Calculations on the point defect N_C in Y2CSe [#194] (1 in 8) with PET-MAD-S 1.6+D3(BJ) (machine-learned potential) yield a substitutional energy of -2.9 eV.